low-cristobalite SiO$_2$ (101) facet terminated by single silanols at 4.9/nm², N atom (in H4NSi; bonded to 2 H and Si; accepting an H bond from O) of the adsorbed product of the step O-SiH2(NEt2)* + NH3 → O-SiH2(NH2)* + HNEt2 (earlier: SiH2(NEt2)2 binds at O-H and loses NEt2 as HNEt2), coverage 0.61 per nm²
functional: HSE06 ΔSCF on r2SCAN+rVV10 geometries
remark: its lab check passed, but had no case like this; the product may have lower forms
N 1s XPS peak position on a binding-energy scale zeroed at the adsorbate-free surface's vacuum level and calibrated with one measured line: 404.91 eV

amorphous Si$_3$N$_4$ with areal densities of 4.3 × 10¹⁴ NH$_2$/cm² and 4.3 × 10¹⁴ NH/cm², surface N atom (bonded to H and Si, and to C of the adsorbate; 0.4 Å below the adsorbate-free surface's top heavy atom) beside reacted MeCHO (inserted into a surface Si-N bond), coverage 0.86 per nm²
functional: HSE06 ΔSCF on r2SCAN+rVV10 geometries
remark: its lab check passed, but had no case like this; one small patch, and a learned potential made the glass; the surface is metastable, as it has a lower form; other products may be lower
N 1s XPS peak position on a binding-energy scale zeroed at the adsorbate-free surface's vacuum level and calibrated with one measured line: 402.16 eV
N 1s chemical shift referenced to the substrate's own N 1s line: 1.09 eV